{"formula": "hexagonal Pd2Si", "sg": "P-62m", "case": "F hopping between interstitial positions, highest-lying saddle-point configuration for fluorine migration in the [001] direction, 1-fold coordinated by silicon", "xc": "r2SCAN", "shortest F-Si distance [Å]": 1.66, "distance of F from the nearest ideal Si site [Å]": 1.24, "length of F's hop [Å]": 2.19}
{"formula": "cubic CoSi", "sg": "P213", "case": "fluorine trapped by the cobalt vacancy, F in 1-fold Si coordination", "xc": "r2SCAN", "shortest F-Si distance [Å]": 1.73, "distance of F from the nearest ideal Co site (a vacated one) [Å]": 0.82}